Simulation summary

the learned potential PET-OMATPES, at its own relaxed structure and not DFT's run on CoSc2VN4 [P2/c] finished: volume after relaxation with a machine learning potential = 9.80 Å^3/atom, E_f (MLIP energies, MLIP-relaxed geometries) = -1.254 eV atom⁻¹, MLIP energy above competing phases (MLIP-relaxed structures) = 157 meV per atom
DFT (r2SCAN) run on ZrMo2N4 [Pmmn] finished: cell volume per atom = 11.3 Å^3/atom
DFT (r2SCAN) run on GeRu2O6 [#14] finished: calculated E_gap = 0.00 eV
r²SCAN+U run on Li2Mg2Ni2IrO8 [#35] finished: E_f = -1.78 eV atom⁻¹
r²SCAN+rVV10 run on Cu3Si2Bi3 [P-31m] finished: cell volume per atom = 21.1 Å^3/atom
r²SCAN+U run on manganese(II) metasilicate clinopyroxene, (110) surface finished: IP = 6.14 eV
DFT (r2SCAN) run on CaLa3Mg5 [#148] finished: calculated density = 3.49 g/cm³, ΔE vs. competing phases = 29 meV per atom, cohesive energy = 2.59 eV atom⁻¹, N(EF) = 0.99 per eV per atom
DFT (r2SCAN) run on ThMn2Al3 [#191], (30-31) surface finished: surface energy = 1.63 J/m^2